First-principles data

BaAuGe (barium gold germanide) (P-6m2) was studied in PBEsol, where its density of states within about 0.2 eV of the Fermi level equals 0.843 states/eV per atom and its mean Fermi velocity equals 3.535 10⁵ m/s.
La₂ZnIn intermetallic (Pmm2) was studied in SOGGA, where its density of states within about 0.2 eV of the Fermi level equals 0.825 states/eV per atom and its mean Fermi velocity equals 2.709 10⁵ m/s.
Nb₃Rh intermetallic (Pm-3n) (uniaxial strain ∥ [110]: +1%, transverse dimensions constant) was studied in r2SCAN+SOC, where its density of states within about 0.2 eV of the Fermi level equals 0.656 states/eV per atom, its energy relative to the unstrained cell equals 1.722 meV/atom and its uniaxial stress, positive in tension equals 3.214 GPa.
Sc₃NiAl₃Si₂ (scandium nickel aluminum silicide) (P-62m) was studied in PBEsol, where its density of states within about 0.2 eV of the Fermi level equals 0.443 states/eV per atom, its shear modulus (Hill average) equals 84.33 GPa, its Young's modulus (Hill average) equals 202.9 GPa, its elastic constant C11 equals 208.0 GPa, its elastic constant C12 equals 63.55 GPa and its elastic constant C13 equals 69.26 GPa.